Calculated properties

Within harmonic transition-state theory on rev-vdW-DF2, CH<sub>2</sub>CC* + O* → CHCC* + OH* on Rh(211) (remark: this method missed its lab check on barriers) is found to have a log10 k<sub>fwd</sub> (s⁻¹ per site, unit coverages) at 200 °C of 1.1, a log10 k<sub>fwd</sub> (s⁻¹ per site, unit coverages) at 300 °C of 3.2, a log10 k<sub>fwd</sub> (s⁻¹ per site, unit coverages) at 400 °C of 4.6 and a base-10 logarithm of the per-site reverse rate constant in s⁻¹ at 300 °C and unit coverages of 4.1.
the reaction cyclo[CH2CH2CH2CHCH]* → cyclo[CH2CH2CHCHCH]* + H* on Si-terminated IrSi(011) (axes b < a < c) was studied in harmonic transition-state theory on optB88-vdW//rev-vdW-DF2 (remark: the same calculation in rev-vdW-DF2 missed its lab check on barriers), where its log10(k<sub>1</sub>/s⁻¹), forward step, T = 200 °C equals 6.7, its log10(k<sub>1</sub>/s⁻¹), forward step, T = 300 °C equals 7.9, its log10(k<sub>1</sub>/s⁻¹), forward step, T = 400 °C equals 8.8, its base-10 logarithm of the per-site reverse rate constant in s⁻¹ at 300 °C and unit coverages equals 6.6 and its log10 of the reactive sticking coefficient at 300 °C equals -0.2.
Within harmonic transition-state theory on r2SCAN+rVV10//rev-vdW-DF2, the reaction cyclo[CH2CHCHCHCHCH]* → C6H6* + H* on Si-terminated Mo5Si3(110) (remark: the same calculation in rev-vdW-DF2 missed its lab check on barriers) is found to have a log10(k<sub>1</sub>/s⁻¹), forward step, T = 200 °C of 5.2, a log10(k<sub>1</sub>/s⁻¹), forward step, T = 300 °C of 6.7, a log10(k<sub>1</sub>/s⁻¹), forward step, T = 400 °C of 7.7 and a base-10 logarithm of the per-site reverse rate constant in s⁻¹ at 300 °C and unit coverages of 4.3.
Within harmonic transition-state theory on r2SCAN+rVV10//rev-vdW-DF2, dissociation of adsorbed Si<sub>2</sub>Cl<sub>6</sub> into 2 adsorbed SiCl<sub>3</sub> on the Si-terminated NiSi<sub>2</sub>(111) surface (remark: the same calculation in rev-vdW-DF2 missed its lab check on barriers; a lower path, on which other bonds change too, may exist; only an estimate, as no saddle converged) is found to have a log10(k<sub>1</sub>/s⁻¹), forward step, T = 200 °C of -0.4, a log10(k<sub>1</sub>/s⁻¹), forward step, T = 300 °C of 1.9, a log10(k<sub>1</sub>/s⁻¹), forward step, T = 400 °C of 3.5, a base-10 logarithm of the per-site reverse rate constant in s⁻¹ at 300 °C and unit coverages of -11.8 and a log10 of the reactive sticking coefficient at 300 °C of -11.1.
Within harmonic transition-state theory on rev-vdW-DF2, Ni(PF<sub>3</sub>)<sub>4</sub>(a) → Ni(PF<sub>3</sub>)<sub>3</sub>(a) + PF<sub>3</sub>(a), NiAl(110), Al/Ni termination (remark: this method missed its lab check on barriers) is found to have a log10(k<sub>1</sub>/s⁻¹), forward step, T = 200 °C of 0.2, a log10(k<sub>1</sub>/s⁻¹), forward step, T = 300 °C of 2.5, a log10(k<sub>1</sub>/s⁻¹), forward step, T = 400 °C of 4.2, a base-10 logarithm of the per-site reverse rate constant in s⁻¹ at 300 °C and unit coverages of -7.6 and a log10 of the reactive sticking coefficient at 300 °C of -11.6.
Within harmonic transition-state theory on rev-vdW-DF2, the loss of one H atom from adsorbed CH<sub>3</sub>CHCH<sub>2</sub> to the Ir(111) surface, leaving CH<sub>3</sub>CHCH* and H* (remark: this method missed its lab check on barriers) is found to have a log10(k<sub>1</sub>/s⁻¹), forward step, T = 200 °C of 11.2, a log10(k<sub>1</sub>/s⁻¹), forward step, T = 300 °C of 11.4, a log10(k<sub>1</sub>/s⁻¹), forward step, T = 400 °C of 11.6, a base-10 logarithm of the per-site reverse rate constant in s⁻¹ at 300 °C and unit coverages of 8.5 and a log10 of the reactive sticking coefficient at 300 °C of 0.0.
Ti(NH<sub>3</sub>)Cl<sub>4</sub>* → Ti(HCl)(NH<sub>2</sub>)Cl<sub>3</sub>* on N/Ti-terminated TiN(100) was studied in harmonic transition-state theory on r2SCAN+rVV10//rev-vdW-DF2 (remark: the same calculation in rev-vdW-DF2 missed its lab check on barriers), where its log10(k<sub>1</sub>/s⁻¹), forward step, T = 200 °C equals -3.1, its log10(k<sub>1</sub>/s⁻¹), forward step, T = 300 °C equals -0.4, its log10(k<sub>1</sub>/s⁻¹), forward step, T = 400 °C equals 1.4 and its log10 k<sub>r</sub> (s⁻¹) for the reverse reaction at 300 °C equals 10.6.
Within harmonic transition-state theory on RPBE//rev-vdW-DF2, the ALD surface step H<sub>2</sub>* + F* → HF* + H* on Mo(110) with 7.1 nm⁻² of preadsorbed F (supercell area of 1.12 nm²) (remark: the layer rearranges into a higher form than its reference, and a lower one may exist) is found to have a log10 k<sub>fwd</sub> (s⁻¹ per site, unit coverages) at 200 °C of 5.3, a log10 k<sub>fwd</sub> (s⁻¹ per site, unit coverages) at 300 °C of 6.5 and a log10 k<sub>fwd</sub> (s⁻¹ per site, unit coverages) at 400 °C of 7.4.
Within harmonic transition-state theory on optB88-vdW//rev-vdW-DF2, the dissociation of adsorbed CH<sub>2</sub>OH into adsorbed HCHO and H on Si/Ti-terminated C54 TiSi<sub>2</sub>(131) (a < b < c setting) (remark: the same calculation in rev-vdW-DF2 missed its lab check on barriers) is found to have a log10(k<sub>1</sub>/s⁻¹), forward step, T = 200 °C of 8.4, a log10(k<sub>1</sub>/s⁻¹), forward step, T = 300 °C of 9.1, a log10(k<sub>1</sub>/s⁻¹), forward step, T = 400 °C of 9.6 and a base-10 logarithm of the per-site reverse rate constant in s⁻¹ at 300 °C and unit coverages of 2.4.
BCl* + * → B* + Cl* on Co(0001), with * a surface site was studied in harmonic transition-state theory on RPBE//rev-vdW-DF2, where its log10(k<sub>1</sub>/s⁻¹), forward step, T = 200 °C equals -1.4, its log10(k<sub>1</sub>/s⁻¹), forward step, T = 300 °C equals 1.0, its log10(k<sub>1</sub>/s⁻¹), forward step, T = 400 °C equals 2.7 and its base-10 logarithm of the per-site reverse rate constant in s⁻¹ at 300 °C and unit coverages equals 6.8.
Within harmonic transition-state theory on rev-vdW-DF2, dissociation of adsorbed SiBr<sub>3</sub>CH<sub>3</sub> into SiBr<sub>2</sub>CH<sub>3</sub>* and Br* on Si-terminated TaSi<sub>2</sub>(10-12) (remark: this method missed its lab check on barriers) is found to have a log10(k<sub>1</sub>/s⁻¹), forward step, T = 200 °C of 8.1, a log10(k<sub>1</sub>/s⁻¹), forward step, T = 300 °C of 8.8, a log10(k<sub>1</sub>/s⁻¹), forward step, T = 400 °C of 9.4, a base-10 logarithm of the per-site reverse rate constant in s⁻¹ at 300 °C and unit coverages of -1.0 and a log10 of the reactive sticking coefficient at 300 °C of -4.0.
the reaction BHCl* → BH* + Cl* on W(110) was studied in harmonic transition-state theory on optB88-vdW//rev-vdW-DF2 (remark: the same calculation in rev-vdW-DF2 missed its lab check on barriers), where its log10(k<sub>1</sub>/s⁻¹), forward step, T = 200 °C equals 7.9, its log10(k<sub>1</sub>/s⁻¹), forward step, T = 300 °C equals 8.7, its log10(k<sub>1</sub>/s⁻¹), forward step, T = 400 °C equals 9.2 and its base-10 logarithm of the per-site reverse rate constant in s⁻¹ at 300 °C and unit coverages equals 2.0.
CH<sub>2</sub>C(C)O* dissociation into CH<sub>2</sub>* and CCO* on Ru(10-11) was studied in harmonic transition-state theory on rev-vdW-DF2 (remark: this method missed its lab check on barriers), where its log10(k<sub>1</sub>/s⁻¹), forward step, T = 200 °C equals 7.8, its log10(k<sub>1</sub>/s⁻¹), forward step, T = 300 °C equals 9.0, its log10(k<sub>1</sub>/s⁻¹), forward step, T = 400 °C equals 9.8 and its base-10 logarithm of the per-site reverse rate constant in s⁻¹ at 300 °C and unit coverages equals 4.2.
SiHCl* dissociation to SiH* and Cl* on Mo/Si-terminated t-MoSi<sub>2</sub>(110) was studied in harmonic transition-state theory on rev-vdW-DF2 (remark: this method missed its lab check on barriers), where its log10(k<sub>1</sub>/s⁻¹), forward step, T = 200 °C equals 11.6, its log10(k<sub>1</sub>/s⁻¹), forward step, T = 300 °C equals 11.8, its log10(k<sub>1</sub>/s⁻¹), forward step, T = 400 °C equals 11.9 and its base-10 logarithm of the per-site reverse rate constant in s⁻¹ at 300 °C and unit coverages equals 8.7.
the loss of one H atom from adsorbed CHNH to the Ni(111) surface, leaving CNH* and H* was studied in harmonic transition-state theory on optB88-vdW//rev-vdW-DF2 (remark: the same calculation in rev-vdW-DF2 missed its lab check on barriers), where its log10(k<sub>1</sub>/s⁻¹), forward step, T = 200 °C equals 6.6, its log10(k<sub>1</sub>/s⁻¹), forward step, T = 300 °C equals 7.9, its log10(k<sub>1</sub>/s⁻¹), forward step, T = 400 °C equals 8.8 and its base-10 logarithm of the per-site reverse rate constant in s⁻¹ at 300 °C and unit coverages equals 3.8.
H elimination from adsorbed cyclo[CH(SiH<sub>3</sub>)CHCHCHCH] to adsorbed cyclo[CH(SiH<sub>2</sub>)CHCHCHCH] plus adsorbed H on the Si-terminated CoSi<sub>2</sub>(111) surface was studied in harmonic transition-state theory on r2SCAN+rVV10//rev-vdW-DF2 (remark: the same calculation in rev-vdW-DF2 missed its lab check on barriers; DFT didn't follow the whole path), where its log10(k<sub>1</sub>/s⁻¹), forward step, T = 200 °C equals 6.4, its log10(k<sub>1</sub>/s⁻¹), forward step, T = 300 °C equals 7.6, its log10(k<sub>1</sub>/s⁻¹), forward step, T = 400 °C equals 8.4, its base-10 logarithm of the per-site reverse rate constant in s⁻¹ at 300 °C and unit coverages equals -2.5 and its log10 of the reactive sticking coefficient at 300 °C equals -2.6.
the reaction AlCl* + H* → Al* + HCl* on Al-terminated γ-TiAl(110) was studied in harmonic transition-state theory on optB88-vdW//rev-vdW-DF2 (remark: the same calculation in rev-vdW-DF2 missed its lab check on barriers), where its log10 k<sub>fwd</sub> (s⁻¹ per site, unit coverages) at 200 °C equals -14.8, its log10 k<sub>fwd</sub> (s⁻¹ per site, unit coverages) at 300 °C equals -9.8, its log10 k<sub>fwd</sub> (s⁻¹ per site, unit coverages) at 400 °C equals -6.4 and its base-10 logarithm of the per-site reverse rate constant in s⁻¹ at 300 °C and unit coverages equals 10.9.
Within harmonic transition-state theory on optB88-vdW//rev-vdW-DF2, surface decomposition of Hf(CH<sub>3</sub>NCH<sub>2</sub>)* to Hf* + CH<sub>3</sub>NCH<sub>2</sub>* on the mixed Hf/N termination of HfN(100) (remark: the same calculation in rev-vdW-DF2 missed its lab check on barriers; the program warned about an electronic state) is found to have a log10(k<sub>1</sub>/s⁻¹), forward step, T = 200 °C of -3.4, a log10(k<sub>1</sub>/s⁻¹), forward step, T = 300 °C of -0.5, a log10(k<sub>1</sub>/s⁻¹), forward step, T = 400 °C of 1.5 and a base-10 logarithm of the per-site reverse rate constant in s⁻¹ at 300 °C and unit coverages of 8.3.
CH<sub>2</sub>CC* → CH<sub>2</sub>* + C2* on Si-terminated RhSi(011) (MnP-type, b < a < c) was studied in harmonic transition-state theory on RPBE//rev-vdW-DF2, where its log10(k<sub>1</sub>/s⁻¹), forward step, T = 200 °C equals 0.4, its log10(k<sub>1</sub>/s⁻¹), forward step, T = 300 °C equals 2.7, its log10(k<sub>1</sub>/s⁻¹), forward step, T = 400 °C equals 4.3 and its base-10 logarithm of the per-site reverse rate constant in s⁻¹ at 300 °C and unit coverages equals 7.5.
CH<sub>3</sub>CH<sub>2</sub>CH<sub>2</sub>* dissociation to CH<sub>3</sub>CH<sub>2</sub>CH* + H* on the NiSi(111) surface exposing both Ni and Si was studied in harmonic transition-state theory on r2SCAN+rVV10//rev-vdW-DF2 (remark: the same calculation in rev-vdW-DF2 missed its lab check on barriers; the barrier may be too low, as DFT didn't follow the whole path), where its log10(k<sub>1</sub>/s⁻¹), forward step, T = 200 °C equals -0.4, its log10(k<sub>1</sub>/s⁻¹), forward step, T = 300 °C equals 1.9, its log10(k<sub>1</sub>/s⁻¹), forward step, T = 400 °C equals 3.5 and its base-10 logarithm of the per-site reverse rate constant in s⁻¹ at 300 °C and unit coverages equals 1.7.
Within harmonic transition-state theory on RPBE//rev-vdW-DF2, the decomposition of adsorbed Mo(NH)(OH) to adsorbed Mo(NH) and OH over the Mo/N-terminated (001) surface of β-Mo<sub>2</sub>N (remark: the program warned about an electronic state) is found to have a log10(k<sub>1</sub>/s⁻¹), forward step, T = 200 °C of -2.7, a log10(k<sub>1</sub>/s⁻¹), forward step, T = 300 °C of 0.1, a log10(k<sub>1</sub>/s⁻¹), forward step, T = 400 °C of 2.0 and a base-10 logarithm of the per-site reverse rate constant in s⁻¹ at 300 °C and unit coverages of 11.8.
CCCC(a) → CCC(a) + C(a), Al<sub>3</sub>Sc(111), Al/Sc termination was studied in harmonic transition-state theory on RPBE//rev-vdW-DF2, where its log10(k<sub>1</sub>/s⁻¹), forward step, T = 200 °C equals -2.8, its log10(k<sub>1</sub>/s⁻¹), forward step, T = 300 °C equals 0.0 and its log10(k<sub>1</sub>/s⁻¹), forward step, T = 400 °C equals 2.0.
the decomposition of adsorbed Al(N(CH<sub>3</sub>)<sub>2</sub>)Cl to surface-bound Al(N(CH<sub>3</sub>)<sub>2</sub>) and an adsorbed chlorine atom on the Al/Ir-terminated (110) surface of IrAl was studied in harmonic transition-state theory on optB88-vdW//rev-vdW-DF2 (remark: the same calculation in rev-vdW-DF2 missed its lab check on barriers), where its log10(k<sub>1</sub>/s⁻¹), forward step, T = 200 °C equals 4.0, its log10(k<sub>1</sub>/s⁻¹), forward step, T = 300 °C equals 5.7, its log10(k<sub>1</sub>/s⁻¹), forward step, T = 400 °C equals 6.9 and its base-10 logarithm of the per-site reverse rate constant in s⁻¹ at 300 °C and unit coverages equals 11.3.
the decomposition of adsorbed Ta((CH<sub>3</sub>)<sub>3</sub>CN)(NH<sub>2</sub>) to adsorbed Ta(NH<sub>2</sub>) and (CH<sub>3</sub>)<sub>3</sub>CN on the nitrogen-terminated (10-11) surface of ε-TaN was studied in harmonic transition-state theory on RPBE//rev-vdW-DF2, where its log10(k<sub>1</sub>/s⁻¹), forward step, T = 200 °C equals 0.8, its log10(k<sub>1</sub>/s⁻¹), forward step, T = 300 °C equals 3.0, its log10(k<sub>1</sub>/s⁻¹), forward step, T = 400 °C equals 4.5 and its base-10 logarithm of the per-site reverse rate constant in s⁻¹ at 300 °C and unit coverages equals 7.6.
Al(CH<sub>3</sub>)Cl* dissociation to Al(CH<sub>3</sub>)* + Cl* on the CoAl(110) surface exposing both Al and Co was studied in harmonic transition-state theory on r2SCAN+rVV10//rev-vdW-DF2 (remark: the same calculation in rev-vdW-DF2 missed its lab check on barriers; the slab's lower magnetic state isn't used), where its log10(k<sub>1</sub>/s⁻¹), forward step, T = 200 °C equals 11.2, its log10(k<sub>1</sub>/s⁻¹), forward step, T = 300 °C equals 11.3, its log10(k<sub>1</sub>/s⁻¹), forward step, T = 400 °C equals 11.5 and its base-10 logarithm of the per-site reverse rate constant in s⁻¹ at 300 °C and unit coverages equals 8.5.
the TiSi(210) surface reaction TiI3* → TiI2* + I* (Si-terminated slab, cell edges b < c < a) was studied in harmonic transition-state theory on rev-vdW-DF2 (remark: this method missed its lab check on barriers), where its log10(k<sub>1</sub>/s⁻¹), forward step, T = 200 °C equals 7.1, its log10(k<sub>1</sub>/s⁻¹), forward step, T = 300 °C equals 8.0, its log10(k<sub>1</sub>/s⁻¹), forward step, T = 400 °C equals 8.7 and its base-10 logarithm of the per-site reverse rate constant in s⁻¹ at 300 °C and unit coverages equals 12.6.
the reaction CH3C(O)CHC(CH2)O* → CH3CCHC(CH2)O* + O* on Co/Si-terminated CoSi(100) was studied in harmonic transition-state theory on optB88-vdW//rev-vdW-DF2 (remark: the same calculation in rev-vdW-DF2 missed its lab check on barriers), where its log10(k<sub>1</sub>/s⁻¹), forward step, T = 200 °C equals -1.1, its log10(k<sub>1</sub>/s⁻¹), forward step, T = 300 °C equals 1.3, its log10(k<sub>1</sub>/s⁻¹), forward step, T = 400 °C equals 3.1 and its base-10 logarithm of the per-site reverse rate constant in s⁻¹ at 300 °C and unit coverages equals 1.6.